{"formula": "SrMgIn3", "sg": "I-4m2", "xc": "HSE", "computed bandgap [eV]": 0.0}
{"formula": "CdSn4Se5", "sg": "I4/mmm", "case": "(001) surface, 14.7 Å film", "xc": "SCAN+rVV10", "computed bandgap [eV]": 0.0}
{"formula": "Sr4Ca6Pd3Ir", "sg": "P1", "xc": "HSE", "computed bandgap [eV]": 0.0}
{"formula": "TaNb2Co9", "case": "thin (0001)-oriented layer, about 12 Å thick (on the ordered crystal's own axes), with Al for the outermost Co", "xc": "HSE", "computed bandgap [eV]": 0.0}
{"formula": "MgCu3Zn2", "sg": "P63/mmc", "xc": "HSE", "computed bandgap [eV]": 0.0}
{"formula": "AuSnSb", "sg": "F-43m", "xc": "HISS", "computed bandgap [eV]": 0.0}
{"formula": "Fe5Rh", "case": "(100) film, about 13 Å thick, with Os for the outermost Fe", "xc": "PBEsol+DMFT", "computed bandgap [eV]": 0.0}
{"formula": "YRh2Ga2", "case": "(100) film, about 8 Å thick (on the ordered crystal's own axes), with Al for the outermost Ga", "xc": "r²SCAN", "computed bandgap [eV]": 0.0}
{"formula": "HgZnTe2", "sg": "Pmn21", "case": "(100) surface plane, 4.4 Å film", "xc": "HISS+SOC", "computed bandgap [eV]": 2.6}
{"formula": "Ti6C2N", "sg": "P42/mnm", "case": "(001) surface plane, 9.2 Å film", "xc": "GGA-PBEsol", "computed bandgap [eV]": 0.0}
{"formula": "Zr3Ir2PdAl3", "sg": "P-62m", "xc": "HSE", "computed bandgap [eV]": 0.0}
{"formula": "HfSnPtS6", "sg": "P312", "case": "2D slab, 1 layer", "xc": "r2SCAN+rVV10+SOC", "computed bandgap [eV]": 1.8}
{"formula": "VW", "sg": "Imma", "case": "(001) surface plane, 17.4 Å film", "xc": "mBEEF", "computed bandgap [eV]": 0.0}
{"formula": "Na2TiO3", "sg": "C2/c", "xc": "HSE12s", "computed bandgap [eV]": 5.8}
{"formula": "MgSiO3 post-perovskite", "sg": "Cmcm", "case": "(110) surface, 5.2 Å film", "experiment": "bulk MgSiO3 (enstatite, Pbca): band gap 8.8 eV (300 K, normal-incidence specular reflectance)", "xc": "GGA-PBEsol", "computed bandgap [eV]": 3.6}
{"formula": "V6CrGa", "sg": "Pm-3", "xc": "HSE", "computed bandgap [eV]": 0.0}